First-principles data

formula; system; theory; remark; result
wz-Al0.67Sc0.33N with Hf and compensating vacancies on 12.5% and 4.17% of the cation lattice sites, respectively; 0 GPa, Al24Sc16Hf6N48 quasirandom supercell, single configuration, one polar domain; r2SCAN+rVV10; "this method missed its lab check; functionals disagree widely"; "d33 44.5 pm/V; substrate-clamped piezoelectric response d33,f along c 20.24 pm/V"
polar orthorhombic (Pca21) ZrO2 with Al on 12.5% of the cation sites and Nb on 12.5% of the cation sites; stress-free, one quasi-random Zr24Al4Nb4O64 cell, single domain, axis 1 the long one and 3 along the polarization as counted from fluorite; DFT (LDA); "not checked against measurements; uncertain, as one strain is very soft"; "d33 -2.8 pm/V; d31 -6.0 pm/V; d32 -2.5 pm/V; d15 -3.3 pm/V; d24 17.7 pm/V"
polar orthorhombic (space group No. 29) Hf0.5Zr0.5O2 co-substituted with Gd (3.12% of cation sites) and Ga (3.12% of cation sites) plus compensating O-site vacancies (1.56% of O sites); σ = 0, Hf15Zr15GdGaO63 SQS (one configuration), monodomain, direction 1 = longest axis, direction 3 = +P defined from the fluorite structure; r2SCAN+rVV10; not checked against measurements; "d33 -1.9 pm/V; d31 -1.6 pm/V; d32 -2.5 pm/V; d15 -1.5 pm/V; d24 10.4 pm/V; substrate-clamped piezoelectric response d33,f along c -3.22 pm/V"
wz-AlN with Hf and compensating vacancies on 6.25% and 2.08% of the cation lattice sites, respectively; 0 GPa, Al44Hf3N48 quasirandom supercell, single configuration, one polar domain; DFT-PBEsol; the same calculation in r2SCAN+rVV10 missed its lab check; "d33 8.4 pm/V; d31 -3.2 pm/V; d15 -3.4 pm/V; substrate-clamped piezoelectric response d33,f along c 6.04 pm/V"
wurtzite AlN with P on 2.08% of the anion sites; stress-free, Al48PN47 cell, single domain; DFT-HSE06; the same calculation in r2SCAN+rVV10 missed its lab check; "d33 5.3 pm/V; d31 -2.2 pm/V; d15 -2.7 pm/V; substrate-clamped piezoelectric response d33,f along c 4.10 pm/V"
wurtzite GaN with Sc on 20.8% of the cation sites; stress-free, one quasi-random Ga38Sc10N48 cell, single domain; r2SCAN+rVV10; this method missed its lab check; "d33 6.9 pm/V; d31 -2.9 pm/V; d15 -3.6 pm/V; substrate-clamped piezoelectric response d33,f along c 4.51 pm/V"
polar orthorhombic (Pca21) Hf0.5Zr0.5O2 with Cd on 3.12% of the cation sites and compensating vacancies on 1.56% of the O sites; stress-free, one quasi-random Zr16Hf15CdO63 cell, single domain, axis 1 the long one and 3 along the polarization as counted from fluorite; DFT-PBEsol; not checked against measurements; "d33 -1.9 pm/V; d31 -1.9 pm/V; d32 -2.8 pm/V; d15 -2.2 pm/V; d24 8.5 pm/V; substrate-clamped piezoelectric response d33,f along c -3.42 pm/V"
polar Pca2₁ phase of ZrO2 with 12.5 cat.% Y and 6.25 cat.% Mo; σ = 0, Zr26Y4Mo2O64 SQS (one configuration), monodomain, direction 1 = longest axis, direction 3 = +P defined from the fluorite structure; DFT-HSE06; "not checked against measurements; uncertain, as one strain is very soft"; "d33 -4.1 pm/V; d31 -15.6 pm/V; d32 -3.3 pm/V; d15 -11.2 pm/V; d24 6.9 pm/V"
wz-GaN with Hf and compensating vacancies on 6.25% and 2.08% of the cation lattice sites, respectively; 0 GPa, Ga44Hf3N48 quasirandom supercell, single configuration, one polar domain; DFT-r2SCAN; the same calculation in r2SCAN+rVV10 missed its lab check; "d33 3.3 pm/V; d31 -1.5 pm/V; d15 -3.1 pm/V; substrate-clamped piezoelectric response d33,f along c 2.45 pm/V"
polar orthorhombic (Pca21) HfO2 with Cd on 3.12% of the cation sites and compensating vacancies on 1.56% of the O sites; stress-free, one quasi-random Hf31CdO63 cell, single domain, axis 1 the long one and 3 along the polarization as counted from fluorite; DFT-HSE06; not checked against measurements; "d33 -1.3 pm/V; d31 -3.5 pm/V; d32 -1.8 pm/V; d15 -3.1 pm/V; d24 5.4 pm/V; substrate-clamped piezoelectric response d33,f along c -2.83 pm/V"
wurtzite GaN with Mg on 6.25% of the cation sites and W on 2.08% of the cation sites; stress-free, one quasi-random Ga44Mg3WN48 cell, single domain; r2SCAN+rVV10; this method missed its lab check; "d33 3.2 pm/V; d31 -1.6 pm/V; d15 -3.2 pm/V; substrate-clamped piezoelectric response d33,f along c 2.38 pm/V"
Zr-doped polar orthorhombic (Pca2_1) HfO2 with Zr on 75% of cation sites, the dopants filling adjacent cation planes normal to the polar phase's c axis in turn; σ = 0, Zr24Hf8O64 simulation cell, monodomain, direction 1 = longest axis, direction 3 = +P defined from the fluorite structure; DFT-HSE06; not checked against measurements; "d33 -1.7 pm/V; d31 -4.1 pm/V; d32 -2.2 pm/V; d15 -3.7 pm/V; d24 6.7 pm/V; substrate-clamped piezoelectric response d33,f along c -3.43 pm/V"
polar orthorhombic (space group No. 29) Hf0.5Zr0.5O2 co-substituted with Al (12.5% of cation sites) and Ge (6.25% of cation sites) plus compensating O-site vacancies (3.12% of O sites); σ = 0, Hf13Zr13Al4Ge2O62 SQS (one configuration), monodomain, direction 1 = longest axis, direction 3 = +P defined from the fluorite structure; DFT-PBEsol; "not checked against measurements; the polar phase is strongly distorted"; "d33 -3.8 pm/V; d31 -6.0 pm/V; d32 -1.1 pm/V; d15 -7.7 pm/V; d24 4.5 pm/V; substrate-clamped piezoelectric response d33,f along c -5.54 pm/V"
polar Pca2₁ phase of HfO2 with 12.5 cat.% Y and 12.5 cat.% Ta; σ = 0, Hf24Y4Ta4O64 SQS (one configuration), monodomain, direction 1 = longest axis, direction 3 = +P defined from the fluorite structure; DFT-r2SCAN; not checked against measurements; "d33 -2.0 pm/V; d31 -5.5 pm/V; d32 -1.6 pm/V; d15 -4.2 pm/V; d24 7.6 pm/V; substrate-clamped piezoelectric response d33,f along c -3.85 pm/V"
wurtzite ZnO with Li on 8.33% of the cation sites and Ga on 8.33% of the cation sites; stress-free, one quasi-random Zn40Li4Ga4O48 cell, single domain; DFT (LDA); the same calculation in r2SCAN+rVV10 missed its lab check; "d33 12.8 pm/V; d31 -6.2 pm/V; d15 -13.5 pm/V; substrate-clamped piezoelectric response d33,f along c 6.34 pm/V"
Mg-Ge co-doped wurtzite AlN with 12.5% Mg and 12.5% Ge on the cation sites; 0 GPa, Al36Mg6Ge6N48 quasirandom supercell, single configuration, one polar domain; r2SCAN+rVV10; this method missed its lab check; "d33 5.3 pm/V; d31 -2.2 pm/V; d15 -3.0 pm/V; substrate-clamped piezoelectric response d33,f along c 4.04 pm/V"
Ca-Ge co-doped wurtzite AlN with 25% Ca and 25% Ge on the cation sites; 0 GPa, Al24Ca12Ge12N48 quasirandom supercell, single configuration, one polar domain; DFT-PBEsol; the same calculation in r2SCAN+rVV10 missed its lab check; "d33 9.7 pm/V; d31 -4.3 pm/V; d15 -4.3 pm/V; substrate-clamped piezoelectric response d33,f along c 6.07 pm/V"
Mg-Ge co-doped wurtzite GaN with 8.33% Mg and 8.33% Ge on the cation sites; 0 GPa, Ga40Mg4Ge4N48 quasirandom supercell, single configuration, one polar domain; DFT (LDA); the same calculation in r2SCAN+rVV10 missed its lab check; "d33 3.1 pm/V; d31 -1.6 pm/V; d15 -3.6 pm/V; substrate-clamped piezoelectric response d33,f along c 2.27 pm/V"
polar orthorhombic (Pca21) Hf0.5Zr0.5O2 with Gd on 6.25% of the cation sites and F on 3.12% of the anion sites; stress-free, one quasi-random Hf15Zr15Gd2O62F2 cell, single domain, axis 1 the long one and 3 along the polarization as counted from fluorite; DFT-r2SCAN; not checked against measurements; "d33 -1.9 pm/V; d31 -3.6 pm/V; d32 -2.3 pm/V; d15 -3.6 pm/V; d24 7.8 pm/V; substrate-clamped piezoelectric response d33,f along c -3.63 pm/V"
In-Gd co-doped wurtzite AlN with 16.7% In and 16.7% Gd on the cation sites; 0 GPa, Al32In8Gd8N48 quasirandom supercell, single configuration, one polar domain; DFT-PBEsol; the same calculation in r2SCAN+rVV10 missed its lab check; "d33 9.5 pm/V; d31 -4.3 pm/V; d15 -5.9 pm/V; substrate-clamped piezoelectric response d33,f along c 5.94 pm/V"
Fe-doped wurtzite AlN with Fe on 4.17% of cation sites; 0 GPa, Al46Fe2N48 quasirandom supercell, single configuration, one polar domain; DFT-PBEsol; the same calculation in r2SCAN+rVV10 missed its lab check; "d33 6.0 pm/V; d31 -2.5 pm/V; d15 -3.0 pm/V; substrate-clamped piezoelectric response d33,f along c 4.45 pm/V"
polar orthorhombic (Pca21) ZrO2 with Sc on 6.25% of the cation sites and F on 3.12% of the anion sites; stress-free, one quasi-random Zr30Sc2O62F2 cell, single domain, axis 1 the long one and 3 along the polarization as counted from fluorite; DFT-r2SCAN; not checked against measurements; "d33 -1.6 pm/V; d31 -3.8 pm/V; d32 -2.9 pm/V; d15 -4.0 pm/V; d24 7.8 pm/V; substrate-clamped piezoelectric response d33,f along c -3.58 pm/V"
Ca-Ti co-doped wurtzite AlN with 25% Ca and 25% Ti on the cation sites; 0 GPa, Al24Ca12Ti12N48 quasirandom supercell, single configuration, one polar domain; r2SCAN+rVV10; this method missed its lab check; "d33 17.0 pm/V; d31 -6.6 pm/V; d15 -3.6 pm/V; substrate-clamped piezoelectric response d33,f along c 9.24 pm/V"
polar orthorhombic (Pca21) ZrO2 with Gd on 12.5% of the cation sites and F on 6.25% of the anion sites; stress-free, one quasi-random Zr28Gd4O60F4 cell, single domain, axis 1 the long one and 3 along the polarization as counted from fluorite; DFT-PBEsol; not checked against measurements; "d33 -2.3 pm/V; d31 -2.0 pm/V; d32 -2.3 pm/V; d15 -2.4 pm/V; d24 9.5 pm/V; substrate-clamped piezoelectric response d33,f along c -3.82 pm/V"
Y-doped wurtzite Al0.67Sc0.33N with Y on 4.17% of cation sites; 0 GPa, Al30Sc16Y2N48 quasirandom supercell, single configuration, one polar domain; DFT-r2SCAN; the same calculation in r2SCAN+rVV10 missed its lab check; "d33 23.8 pm/V; d31 -8.6 pm/V; d15 -2.3 pm/V; substrate-clamped piezoelectric response d33,f along c 12.57 pm/V"
polar orthorhombic (Pca21) Hf0.5Zr0.5O2 with Gd on 12.5% of the cation sites, Ti on 6.25% of the cation sites and compensating vacancies on 3.12% of the O sites; stress-free, one quasi-random Hf13Zr13Gd4Ti2O62 cell, single domain, axis 1 the long one and 3 along the polarization as counted from fluorite; r2SCAN+rVV10; "not checked against measurements; the polar phase is strongly distorted"; "d33 -1.3 pm/V; d31 -1.1 pm/V; d32 -0.8 pm/V; d15 0.4 pm/V; d24 9.7 pm/V; substrate-clamped piezoelectric response d33,f along c -1.91 pm/V"
HfO2:Sm (Pca2₁, 6.25% cation-site substitution, 1.56% of O sites vacant for charge balance); σ = 0, Hf30Sm2O63 SQS (one configuration), monodomain, direction 1 = longest axis, direction 3 = +P defined from the fluorite structure; r2SCAN+rVV10; not checked against measurements; "d33 -2.5 pm/V; d31 -2.3 pm/V; d32 -2.2 pm/V; d15 -2.6 pm/V; d24 6.5 pm/V; substrate-clamped piezoelectric response d33,f along c -3.89 pm/V"
wurtzite AlN with Hf on 2.08% of the cation sites and C on 2.08% of the anion sites; 0 GPa, Al47HfCN47 quasirandom supercell, single configuration, one polar domain; DFT-r2SCAN; the same calculation in r2SCAN+rVV10 missed its lab check; "d33 5.9 pm/V; d31 -2.3 pm/V; d15 -2.3 pm/V; substrate-clamped piezoelectric response d33,f along c 4.61 pm/V"
Li-Ta co-doped wurtzite AlN with 16.7% Li and 16.7% Ta on the cation sites; 0 GPa, Al32Li8Ta8N48 quasirandom supercell, single configuration, one polar domain; DFT-r2SCAN; "the same calculation in r2SCAN+rVV10 missed its lab check; uncertain, as one strain is very soft; functionals disagree widely"; d33 29.8 pm/V
Ca-Ti co-doped wurtzite AlN with 16.7% Ca and 16.7% Ti on the cation sites; 0 GPa, Al32Ca8Ti8N48 quasirandom supercell, single configuration, one polar domain; r2SCAN+rVV10; this method missed its lab check; "d33 10.0 pm/V; d31 -4.1 pm/V; d15 -3.4 pm/V; substrate-clamped piezoelectric response d33,f along c 6.12 pm/V"
Zn-Hf co-doped wurtzite AlN with 12.5% Zn and 12.5% Hf on the cation sites; 0 GPa, Al36Zn6Hf6N48 quasirandom supercell, single configuration, one polar domain; r2SCAN+rVV10; this method missed its lab check; "d33 12.1 pm/V; d31 -4.6 pm/V; d15 -2.8 pm/V; substrate-clamped piezoelectric response d33,f along c 8.03 pm/V"
AlN in the wurtzite structure with 12.5% Mg and 12.5% Hf cation substitution and with doped and dopant-free cation planes alternating along c; no applied stress or strain, Al36Mg6Hf6N48 cell, mono-domain; DFT-PBEsol; the same calculation in r2SCAN+rVV10 missed its lab check; "d33 10.7 pm/V; d31 -4.2 pm/V; d15 -4.1 pm/V; substrate-clamped piezoelectric response d33,f along c 6.95 pm/V"